Calculated properties

Calculations on Co(CH3CH(CH2)NC(CH3)NCH(CH3)CH3) adsorbed on Co/Si-terminated CoSi(100) precovered with 15.4 Si per nm² (cell cross-section 1.56 nm^2) with r2SCAN+rVV10//rev-vdW-DF2 (remark: the same calculation in rev-vdW-DF2 missed its lab check on clean surfaces; the surface itself rearranges; the layer rearranges into a higher form than its reference, and a lower one may exist; the layer is metastable; the slab's lower magnetic state isn't used) yield a formation energy relative to Co(s), CH$_4$(g), NH$_3$(g) and H$_2$(g) of 5.72 eV.

With ωB97M-V//r2SCAN+rVV10, we obtain for the reaction La(CH3CN)2* + 3 F* → La vacancy + LaF3(CH3CN)2(g) at a top La atom (originally bonded to 9 F) on LaF3(0001) (1.33 nm² cell) (remark: not checked against measurements; a state may be metastable) an E$_{des}$ of the etch product of 5.56 eV.

With HSE06-D3(BJ) on r2SCAN+rVV10 geometries, we obtain for monolayer PtSe2 on a polar monolayer of CuBiP2S6 (√3×√3 on 1×1 cells, rotated by 30°, the polar layer strained to fit, the polar layer's dipole away from PtSe2, which lies on its side without the Cu) (remark: not checked against measurements) a ΔV (vacuum above minus vacuum below) of -0.333 V.

Calculations on a SnSe$_2$-supported SnSSe layer (Se-Sn-S upward) in AbC CaB registry (stacking written from the bottom layer up, anion sites capitalized, lattice mismatch fully accommodated by strain) with rev-vdW-DF2 (remark: not checked against measurements; sensitive to the choice of valence shells) yield a relative energy with respect to AbC AbC stacking of 93.16 meV per unit cell and a vertical separation between the closest atomic planes of neighboring layers of 3.747 Å.